uncovered (0001) face of ruthenium, surface Ru atom (bonded to 9 Ru, and to 2 C of the adsorbate; 0.1 Å above the adsorbate-free surface's top heavy atom) beside intact adsorbed hexafluorobutadiene, coverage 0.99 per nm²
functional: r2SCAN ΔSCF on r2SCAN+rVV10 geometries
remark: its lab check passed, but had no case like this
Fermi-referenced Ru 3d5/2 XPS binding energy calibrated to a single measured peak: 279.78 eV
ΔBE(Ru 3d5/2) vs. the substrate peak: -0.21 eV
Ru 3d5/2 XPS shift due to initial-state effects, measured from the substrate's own peak: -0.38 eV
Ru 3d5/2 core-level shift from the substrate line (final-state part only): 0.17 eV